First-principles data

Q: What does transition-state theory on HSE06-D3(BJ)//r2SCAN+rVV10 give for H2O adsorbed on a full inhibitor layer of trichloro(propyl)silane (bound by Si(nPr)Cl3 + H* → SiC3H7Cl2* + HCl; 2.6 per nm²) on a-Si3N4 with an areal density of 4.3 per nm² for NH2 and 4.3 per nm² for NH (1.16 nm² supercell, gas pressure 10 Pa) (remark: r2SCAN+rVV10 missed its lab check on layers' densities and losses; one patch of a glass that a learned potential made; the slab has a lower form)?
A: The log10(θ) at adsorption-desorption equilibrium for the intact molecule, 250 °C, reactions ignored is -8.4.

Task: estimate the HSE06-D3(BJ)//r2SCAN+rVV10 result for the reaction Hf* + 4 F* + 3 HCl(g) → HfFCl3(g) + 3 HF(g) at the added Hf atom (originally bonded to 6 F) on HfF4(100) with a single HfF4 unit added (simulation cell with a 1.52 nm² cross-section parallel to the surface) (remark: r2SCAN+rVV10 missed its lab check on which materials etch).
Answer: overall reaction energy per atom removed 2.06 eV

Task: estimate the r2SCAN+rVV10 result for a slab model of the tetragonal HfO2 (100) surface (P42/nmc, free-standing, 8 cation layers) (reference cell for hkl: 3.6 × 3.6 × 5.2 Å, O → NH substitutions per face: 3 per 37 Å²) (remark: not checked against measurements).
Answer: polymorph energy of the bulk from which the slab was cut, measured from the monoclinic (P21/c) bulk 127.8 meV per cation

Q: What does HSE06 on r2SCAN geometries give for an O atom (bonded to 3 In and 1 Ga; 2.99 Å from the defect) at an O vacancy (charge +2; the missing O was bonded to 2 In and 2 Zn; nearest metals Zn at 2.2 Å, Zn at 2.7 Å, In at 2.9 Å, Ga at 3.1 Å and Ga at 3.1 Å) in a-InGaZnO (In:Ga:Zn = 3:1:1) (remark: such values missed their lab check; a learned potential made the glass)?
A: The ¹⁷O quadrupolar coupling constant C_Q is -2.68 MHz.

Q: What does ωB97M-V/SMD//B3LYP-D4 give for the first transition state in the aqueous cleavage of the Si-F bond of Si(SiH3)3-F (a cluster model of silicon after a halogen's etch) by OH⁻ (6 further explicit waters, etchant at 1 mol/L, associative path; at this point: Si-O forms and H transfer)?
A: The Si(central)–F(leaving) Wiberg index is 0.46, the IAO-derived charge of the silicon center is 0.55 e, the leaving-fluorine IAO charge is -0.66 e and the bond order (Wiberg) of the nascent Si–O bond is 0.26.

Task: estimate the RPBE//rev-vdW-DF2 result for CCCC(CF)O* → CCCC(C)O* + F* on the Al-terminated θ-CuAl2(001) surface (remark: not checked against measurements; the surface itself rearranges).
Answer: energy of reaction with all species adsorbed separately -2.20 eV

Task: estimate the rev-vdW-DF2 result for Cl transfer to the surface (SiH3Cl* → SiH3* + Cl*) on the Si-terminated (112) slab of tetragonal MoSi2 with a preadsorbed O layer of 12.1 atoms nm⁻² (1.24 nm² of surface per periodic cell) (remark: not checked against measurements; the surface itself rearranges; the layer has a lower arrangement that the search missed; may include a further rebuilding of the surface).
Answer: energy of reaction with all species adsorbed separately -0.02 eV

Task: estimate the RPBE//rev-vdW-DF2 result for the reaction RhH(PF3)* → RhH* + PF3* on Al/Rh-terminated RhAl(110) (remark: the barrier may be too low, as DFT didn't follow the whole path; an earlier saddle may be higher).
Answer: activation energy from the adsorbed reactant 0.98 eV